Computed values

[DFT-r2SCAN] β-Ga2O3 [C2/m], Ga 2p, reference: gallium, in space group 64: binding energy from the valence band top = 1115.40 eV, binding energy shift = -1.00 eV, initial state part of the shift = -3.22 eV, screening part of the shift = 2.22 eV
[DFT-HSE06] As2 Ge1 Te4 [R-3m], As 3d5/2: binding energy from the valence band top = 41.48 eV
[DFT-HSE06] As3 Ga4 Sb1 [P-43m], As 3d5/2: binding energy from the valence band top = 40.23 eV
[DFT-r2SCAN] wolframite-type MgWO4, Mg 2p, reference: magnesium, in space group 194: binding energy from the valence band top = 47.83 eV, binding energy shift = -1.67 eV, initial state part of the shift = -3.84 eV, screening part of the shift = 2.17 eV
[DFT-r2SCAN] cation-ordered rocksalt Li3NbO4, Li 1s, reference: lithium, in space group 229: binding energy from the valence band top = 52.55 eV, binding energy shift = -2.15 eV, initial state part of the shift = -4.52 eV, screening part of the shift = 2.38 eV
[DFT-r2SCAN] delafossite AgInO2, In 3d, reference: indium, in space group 139: binding energy from the valence band top = 443.22 eV, binding energy shift = -0.68 eV, initial state part of the shift = -2.24 eV, screening part of the shift = 1.56 eV
[DFT-r2SCAN] LaY3O6 [Ia-3], O 1s core level, reference: IrO2, in space group 136: binding energy from the valence band top = 527.47 eV, binding energy shift = -2.53 eV, initial state part of the shift = -4.09 eV, screening part of the shift = 1.57 eV
[DFT-r2SCAN] Zn2TeSe [P-4m2], Te 3d core level, reference: NiTe2, in space group 164: binding energy from the valence band top = 572.18 eV, binding energy shift = -0.44 eV, initial state part of the shift = -1.54 eV, screening part of the shift = 1.10 eV
[DFT-r2SCAN] CuMoO4-III [P-1], O 1s core level, reference: IrO2, in space group 136: binding energy from the valence band top = 528.65 eV, binding energy shift = -1.35 eV, initial state part of the shift = -2.16 eV, screening part of the shift = 0.81 eV
[DFT-HSE06] güggenite (Cu2MgO3), Mg 2p3/2: binding energy from the valence band top = 47.18 eV
[DFT-HSE06] delafossite CuScO2 [R-3m], Cu 2p3/2: binding energy from the valence band top = 929.34 eV
[DFT-r2SCAN] cerium hafnium oxide CeHf3O8 [P1], O 1s, reference: IrO2, in space group 136: binding energy from the valence band top = 527.77 eV, binding energy shift = -2.23 eV, initial state part of the shift = -3.56 eV, screening part of the shift = 1.34 eV